Computed values

| Formula | Case | Theory | Remark | Charge state with the lowest formation energy at every Fermi level in the In0.5Ga0.5As gap [e] |
|---|---|---|---|---|
| arsenic vacancy with an added sulfur atom near the interface of Al2O3 deposited on cation-terminated In0.5Ga0.5As(001) | 2.0 Å beneath interface 1 in In0.5Ga0.5As, upper cation-terminated (001) In0.5Ga0.5As–Al2O3 interface | HISS | one site in one model; shallow levels aren't counted | 1 |